Computed values

gaseous BiF, name: bismuth monofluoride
functional: binary-encounter-Bethe (BEB) theory on G0W0 levels//ωB97X-D3(BJ)
remark: not checked against measurements
total electron-impact ionization cross section at 70 eV: 5.87 Å²
total electron-impact ionization cross section at 100 eV: 5.61 Å²
total electron-impact ionization cross section at 200 eV: 4.41 Å²
total electron-impact ionization cross section at 500 eV: 2.60 Å²
total electron-impact ionization cross section at 1000 eV: 1.58 Å²

cubic AlOs (space group Pm-3m), vacancy-assisted Fe migration, Al-substitutional, in a pair with V_Al, rich limits at Δμ_i = 0 or zero vacancy formation energy, whichever is reached first, without other compounds
functional: RPBE on r²SCAN geometries
remark: the same calculation in r2SCAN missed its lab check; diffusion in real samples may be far faster
activation energy of diffusion with equilibrium vacancies (Os-rich): 6.15 eV
activation energy of diffusion with equilibrium vacancies (Al-rich): 6.87 eV

Cl atom transfer from adsorbed AlH3Cl to the Al-terminated NiAl(100) surface, leaving AlH3*
functional: rev-vdW-DF2
Al-Cl distance in the transition state (breaking bond): 3.17 Å
magnitude of the transition state's imaginary frequency (rigid slab): 65 cm-1
net Bader charge on the adsorbate in the transition state: -1.85 e
zero-point correction to the forward barrier: -0.03 eV

HfS2 (P-3m1) with Re on 4.17% of the Hf sites (6.2×10²⁰ cm⁻³), bulk layered crystal, periodic array of neutral dopants, at the undoped r2SCAN+rVV10 lattice
functional: r²SCAN+rVV10
remark: not checked against measurements
mean linear lattice strain if the cell were freed: -0.200 %
lattice strain along c if the cell were freed: -0.025 %
lattice strain perpendicular to c if the cell were freed: -0.287 %
linear lattice strain per dopant density: -3.22 Å³
calculated change in the band gap from the dopants' lattice strain alone: -0.021 eV

F-adsorbed Pd(111) (θ = 3.8 F/nm², initially adsorbate-free surface), reaction HF(g) → F(surface) + 1/2 H2(g), periodic surface cell, 0.79 nm² in area
functional: r²SCAN+rVV10
remark: this method missed its lab check; its electronic state is in doubt; r2SCAN+rVV10's magnetism here may be an artefact
mean reaction energy (from zero up to this coverage): 0.29 eV

Ba- and W-codoped o-ZrO2 (Pca2₁), Ba at 3.12% and W at 3.12% of the cation sublattice, cell and ions relaxed to zero stress, single Zr30BaWO64 SQS cell
functional: r²SCAN+rVV10
volume per cation site: 34.39 Å³
mean polar displacement of the anions from their fluorite sites: 0.282 Å

amorphous InGaO_x (In/Ga = 1/5), Ga atom (with a share of the trapped electrons; neighbours O at 1.94, 1.95, 1.99 and 2.14 Å; nearest metal Ga at 2.44 Å; 1.71 Å from the defect) at an O vacancy with one H 3.0 Å away (charge -1; as H on metal; the missing O was bonded to 3 Ga; the metals nearest to the vacant site are Ga at 1.4 Å, Ga at 1.7 Å, Ga at 2.2 Å, Ga at 3.5 Å and Ga at 3.5 Å)
functional: HSE06 on r²SCAN geometries
remark: such values missed their lab check; a learned potential made the glass; metals trap two of the electrons, and in HSE06 such forms are almost never as stable as charge +1; includes a lasting rearrangement of the glass
quadrupole coupling C_Q of ⁷¹Ga: -23.7 MHz
field-gradient asymmetry η: 0.82

zinc monoxide, Mo_Zn defect, net magnetization 0 μB (q = +4), 1 μB (q = +3)
functional: HSE06
remark: an unsure charge correction; such values missed their lab check
emission width at 0 K (electron capture at charge +4): 0.47 eV

interstitial O near the interface of amorphous HfO2 on monolayer WS2, 0.1 Å into the monolayer WS2 from interface 1, bonded to 1 S at charge 0, bonded to 1 H + 1 Hf at charge -2
functional: r²SCAN+rVV10
remark: one site in one model; the defect moves or rebonds away from this site; the same calculation in HSE06 missed its lab check
effective correlation energy U (charge -1): -1.70 eV

HF-induced Si–H bond breaking in the silicon model cluster Si(SiH3)3–H in water, 2 extra explicit H2O, [etchant] = 1 M, associative pathway
functional: ωB97M-V/C-PCM//B3LYP-D4
remark: this method missed its lab check
Gibbs energy barrier at 25 °C (largest rise from the reactants or any minimum reached first): 148.1 kJ/mol
log10 of the Eyring rate per bond in s⁻¹ (25 °C, 1 mol/L of etchant): -13.2

the aqueous reaction HF + Cd(OH)(SH)(H2O)2 → H2S + CdF(OH)(H2O)2, undissociated molecules at 1 mol/L in pure water, no explicit solvent
functional: LC-ωPBE-D3(BJ)/SMD//B3LYP-D4
remark: checked against only a few measurements; the continuum hydrates HF too weakly
Gibbs energy of reaction at 25 °C: 18.9 kJ/mol

beta-trisilicon tetranitride, nearest-neighbor C_Si–Hf_Si pair, charge +1, spin 1/2, about C1 symmetry, nucleus: Hf with 5 N at 1.99 to 2.78 Å, part of the defect, 3.22 Å from the atom with the most spin
functional: DD-PBE0 on HSE06 geometries
net spin on the atom (in its Voronoi cell): -0.005 electrons